First-principles data

- Si2Se (#59): PBEsol with spin-orbit coupling E_inv (PBEsol, negative for inverted bands) -0.58 eV